Task: estimate the r²SCAN molecular dynamics result for the recoil ejection of SiBr from the surface of initially clean Si(100)-p(2×2) (asymmetric dimers) with 1.7 HBr/nm² added (single trajectory, recoil energy 18.89 eV, whole SiBr group kicked along the outward surface normal, 3 Si–Si bonds to the surface, group's Si atom 2.08 Å below the topmost atom, 1.18 nm² cell, 0 K).
Answer: outward normal displacement Δz of SiBr at 72.46 fs 3.53 Å, outward normal displacement Δz of SiBr at 84.42 fs 4.02 Å, outward normal displacement Δz of SiBr at 96.98 fs 4.52 Å, outward normal displacement Δz of SiBr at 110.08 fs 5.03 Å and outward normal displacement Δz of SiBr at 123.28 fs 5.54 Å